Calculated properties

| Formula | Space group | Case | lab value | Theory | Result |
|---|---|---|---|---|---|
| TaHfMoRh | P4mm | in the TaNbMoRh lattice | - | r2SCAN meta-GGA | room-temperature resistivity 16.0 uOhm cm |
| LaCuO3 | R-3c | -1% biaxial strain in the (10-10) plane | unstrained LaCuO3 (trigonal, R-3c): a = 5.499, c = 13.217 Å | r2SCAN meta-GGA | c-axis lattice parameter 13.04 angstrom; ρ 7.333 g/cc; average distance from each atom to its closest neighbor 2.043 angstrom; minimum distance from Cu to its nearest neighbors 1.930 angstrom; longest Cu–neighbour distance in the first coordination sphere 1.950 angstrom; ε_⊥ (normal to the (10-10) plane) 1.053 % |
| Ba3P2O2Se6 | P-3m1 | +1.5% biaxial strain in the (0001) plane | - | DD-RSH-CAM+SOC | calculated smallest direct gap 2.662 eV |
| Pt5S3Se5Te2 | P3m1 | at 6 gigapascals | - | r2SCAN+D3(BJ) | volume per atom 18.8 A^3/atom |